{"formula": "Sc2AgGa", "sg": "P4/mmm", "xc": "PET-OMAD-S (machine-learned potential)", "bulk modulus [GPa]": 84}
{"formula": "Pb3SnO6", "sg": "R-3", "xc": "PBEsol", "bulk modulus [GPa]": 105}